Simulation summary

## Ge in Al36Ga12N48 at −2% strain
HSE (32% exact exchange) results
formation energy ΔE_f from strain-free parent binaries: 50 meV per cation

## oxygen-doped Al8Ga36In4N48 subjected to +1.5% strain
HSE (32% exact exchange) results
formation energy ΔE_f from strain-free parent binaries: 37 meV per cation

## sulfur-doped Al32Ga16N48 subjected to −1% strain
HSE (32% exact exchange) results
formation energy ΔE_f from strain-free parent binaries: 25 meV per cation

## germanium-doped Al18Ga30N48 subjected to +2% strain
HSE (32% exact exchange) results
formation energy ΔE_f from strain-free parent binaries: 14 meV per cation